rhombohedral BLaN2 (R-3m, rhombohedral) was studied in PBE, where its calculated direct gap Eg^dir equals 3.22 eV.
monoclinic Cl14Pd5 (C2, monoclinic) was studied in HSE06, where its calculated direct gap Eg^dir equals 1.66 eV.